tetragonal Cr4Ta3Hf in P4/mmm | DFT (r2SCAN) | atomic volume: 15 Å3/atom
monoclinic TiHfSe4 in C2/m | DFT (LDA) (remark: doubtful: it includes the strain energy of another functional's geometry) | E_form: -1.2 eV per atom
GeSb2Te4 in R-3m, +4.5% biaxial strain in the (0001) plane | LDA (VWN) | electronic DOS in a window of about ±0.2 eV centered on the Fermi energy: 0.499 states/eV per atom
orthorhombic Zn8SeTe7 in Pmm2 | hybrid DFT (HSE06) | threshold energy for strong absorption (10 per micrometer): 3.232 eV | 589 nm reflectivity: 24.38 % | optical constant n at 589 nm: 2.951 | optical constant n at 193 nm: 1.639
tetragonal ZrSi5C6 in P-4m2 | PET-MAD-S 1.6 (machine-learned potential) | atomic volume: 11 Å3/atom
Sc2RuPd in Fm-3m | PET-MAD-S 1.6 (machine-learned potential) | atomic volume: 17 Å3/atom
monoclinic Al5InP5Sb in Cm | r2SCAN+D3(BJ) | calculated energy band gap: 1.1 eV
NpS2 in P4/nmm | PBEsol+SOC | electronic DOS in a window of about ±0.2 eV centered on the Fermi energy: 1.754 states/eV per atom | max. atomic spin moment ms: 3.104 Bohr magnetons | largest absolute orbital contribution to an atom's magnetic moment: 2.696 Bohr magnetons